Simulation summary

## B2 CoAl, antimony replacing cobalt, 1 in every 16 substituted
PBEsol results
remark: doubtful: two programs disagree under PBEsol
energy of substitution: 4.50 eV

## tetragonal Mn$_2$AlSi (100) surface (I4/mmm), 3.7 Å slab
PBEsol results
theoretical band-gap energy: 0.00 eV

## BaGeAs (P-6m2), (11-20) surface, 13.7 Å film
PBEsol results
surface energy γ: 0.38 J/m²

## monoclinic RbCuTe$_3$ (C2/c)
PBEsol results
bulk modulus K: 27 GPa